Computed values

Within r2SCAN, titanium niobium oxide (Ti2NbO) in #65 is found to have a logarithmic average phonon frequency ω_log in r2SCAN of 25.3 meV and an electron–phonon coupling constant times mean square phonon energy in r2SCAN of 244 meV². Ti4TaN5 in I4/m was studied in r2SCAN, where its logarithmic average phonon frequency ω_log in r2SCAN equals 27.3 meV, its defect-free London length λL equals 38 nm, its clean-limit coherence length (r2SCAN) equals 31 nm, its r2SCAN superconducting gap anisotropy on the Fermi surface equals 35 % and its electron–phonon coupling constant times mean square phonon energy in r2SCAN equals 1179 meV². Sc2AsSe in R-3m was studied in r2SCAN, where its logarithmic average phonon frequency ω_log in r2SCAN equals 21.4 meV and its electron–phonon coupling constant times mean square phonon energy in r2SCAN equals 152 meV². Sc4GeTe3 in P2/c was studied in r2SCAN, where its logarithmic average phonon frequency ω_log in r2SCAN equals 16.9 meV and its electron–phonon coupling constant times mean square phonon energy in r2SCAN equals 89 meV². Within r2SCAN, lanthanum cobalt silicide (LaCoSi3) in #107 is found to have a logarithmic average phonon frequency ω_log in r2SCAN of 24.8 meV, a defect-free London length λL with the r2SCAN functional of 61 nm, a clean-limit coherence length (r2SCAN) of 1257 nm and an electron–phonon coupling constant times mean square phonon energy in r2SCAN of 332 meV². Within r2SCAN, NaAuIn2 in Cmcm is found to have a logarithmic average phonon frequency ω_log in r2SCAN of 8.6 meV, a defect-free London length λL with the r2SCAN functional of 48 nm, a clean-limit coherence length (r2SCAN) of 8119 nm and an electron–phonon coupling constant times mean square phonon energy in r2SCAN of 46 meV². Within r2SCAN, Sc4ZrN5 in I4/m is found to have a logarithmic average phonon frequency ω_log in r2SCAN of 48.3 meV and a product λ⟨ω²⟩ of EPC constant and mean square phonon frequency of 728 meV². Within r2SCAN, AuPb3 in I-42m is found to have a logarithmic average phonon frequency ω_log in r2SCAN of 4.4 meV, a defect-free London length λL with the r2SCAN functional of 78 nm, a clean-limit coherence length (r2SCAN) of 62 nm, a r2SCAN superconducting gap anisotropy on the Fermi surface of 20 % and an electron–phonon coupling constant times mean square phonon energy in r2SCAN of 40 meV². Ti4CO in I41md was studied in r2SCAN, where its logarithmic average phonon frequency ω_log in r2SCAN equals 32.0 meV and its electron–phonon coupling constant times mean square phonon energy in r2SCAN equals 428 meV². platinum germanide (Pt2Ge) in #139 was studied in r2SCAN, where its logarithmic average phonon frequency ω_log in r2SCAN equals 9.0 meV and its electron–phonon coupling constant times mean square phonon energy in r2SCAN equals 48 meV². lanthanum platinum germanide (La2PtGe) in #38 was studied in r2SCAN, where its logarithmic average phonon frequency ω_log in r2SCAN equals 9.3 meV and its electron–phonon coupling constant times mean square phonon energy in r2SCAN equals 41 meV². Within r2SCAN, lanthanum indium germanide (La2InGe2) in #127 is found to have a logarithmic average phonon frequency ω_log in r2SCAN of 10.8 meV, a defect-free London length λL with the r2SCAN functional of 77 nm, a clean-limit coherence length (r2SCAN) of 425 nm, a r2SCAN superconducting gap anisotropy on the Fermi surface of 61 % and an electron–phonon coupling constant times mean square phonon energy in r2SCAN of 89 meV². lanthanum nickel germanide (La3Ni4Ge4) in #71 was studied in r2SCAN, where its logarithmic average phonon frequency ω_log in r2SCAN equals 10.8 meV, its defect-free London length λL with the r2SCAN functional equals 80 nm, its clean-limit coherence length (r2SCAN) equals 111 nm, its r2SCAN superconducting gap anisotropy on the Fermi surface equals 76 % and its electron–phonon coupling constant times mean square phonon energy in r2SCAN equals 121 meV². Within r2SCAN, Zr5N4 in I4/m is found to have a logarithmic average phonon frequency ω_log in r2SCAN of 27.0 meV, a defect-free London length λL of 64 nm, a clean-limit coherence length (r2SCAN) of 25 nm, a r2SCAN superconducting gap anisotropy on the Fermi surface of 60 % and an electron–phonon coupling constant times mean square phonon energy in r2SCAN of 1115 meV². Within r2SCAN, MgZnGa2 in P4/mmm is found to have a logarithmic average phonon frequency ω_log in r2SCAN of 11.0 meV, a defect-free London length λL with the r2SCAN functional of 25 nm, a clean-limit coherence length (r2SCAN) of 363 nm, a r2SCAN superconducting gap anisotropy on the Fermi surface of 29 % and a product λ⟨ω²⟩ of EPC constant and mean square phonon frequency of 138.3 meV². Within r2SCAN, HfP (hafnium phosphide) in #225 is found to have a logarithmic average phonon frequency ω_log in r2SCAN of 11.8 meV, a defect-free London length λL with the r2SCAN functional of 37 nm, a clean-limit coherence length (r2SCAN) of 134 nm, a r2SCAN superconducting gap anisotropy on the Fermi surface of 58 % and an electron–phonon coupling constant times mean square phonon energy in r2SCAN of 258 meV². Within r2SCAN, rhombohedral perovskite LaCuO3 is found to have a logarithmic average phonon frequency ω_log in r2SCAN of 31.1 meV, a defect-free London length λL with the r2SCAN functional of 56 nm, a clean-limit coherence length (r2SCAN) of 988 nm, an electron–phonon coupling constant times mean square phonon energy in r2SCAN of 673 meV² and a thermodynamic critical magnetic field at 0 K of 5 mT. Within r2SCAN, lutetium niobium boride (LuNb2B4) in #71 is found to have a logarithmic average phonon frequency ω_log in r2SCAN of 36.8 meV and an electron–phonon coupling constant times mean square phonon energy in r2SCAN of 612 meV². La4P3Br in R-3m was studied in r2SCAN, where its logarithmic average phonon frequency ω_log in r2SCAN equals 12.3 meV, its defect-free London length λL with the r2SCAN functional equals 69 nm, its clean-limit coherence length (r2SCAN) equals 789 nm and its electron–phonon coupling constant times mean square phonon energy in r2SCAN equals 123 meV². Within r2SCAN, hafnium zirconium nitride (HfZr4N5) in #87 is found to have a logarithmic average phonon frequency ω_log in r2SCAN of 28.3 meV, a defect-free London length λL with the r2SCAN functional of 34 nm, a clean-limit coherence length (r2SCAN) of 52 nm, a r2SCAN superconducting gap anisotropy on the Fermi surface of 45 % and an electron–phonon coupling constant times mean square phonon energy in r2SCAN of 1206 meV². calcium iridium germanide (Ca3Ir4Ge4) in #217 was studied in r2SCAN, where its logarithmic average phonon frequency ω_log in r2SCAN equals 13.1 meV, its defect-free London length λL with the r2SCAN functional equals 123 nm, its clean-limit coherence length (r2SCAN) equals 37 nm, its r2SCAN superconducting gap anisotropy on the Fermi surface equals 22 % and its electron–phonon coupling constant times mean square phonon energy in r2SCAN equals 223 meV². Within r2SCAN, intermetallic HfZr7 in #187 is found to have a logarithmic average phonon frequency ω_log in r2SCAN of 12.4 meV, a defect-free London length λL with the r2SCAN functional of 62 nm, a clean-limit coherence length (r2SCAN) of 439 nm and an electron–phonon coupling constant times mean square phonon energy in r2SCAN of 104 meV². Within r2SCAN, platinum palladium silicide (Pt2PdSi) in #63 is found to have a logarithmic average phonon frequency ω_log in r2SCAN of 11.8 meV, a defect-free London length λL with the r2SCAN functional of 44 nm, a clean-limit coherence length (r2SCAN) of 3657 nm and an electron–phonon coupling constant times mean square phonon energy in r2SCAN of 114 meV². Within r2SCAN, lanthanum copper antimonide (LaCuSb2) in #129 is found to have a logarithmic average phonon frequency ω_log in r2SCAN of 8.3 meV, a defect-free London length λL with the r2SCAN functional of 52 nm, a clean-limit coherence length (r2SCAN) of 550 nm, a r2SCAN superconducting gap anisotropy on the Fermi surface of 141 % and an electron–phonon coupling constant times mean square phonon energy in r2SCAN of 70 meV².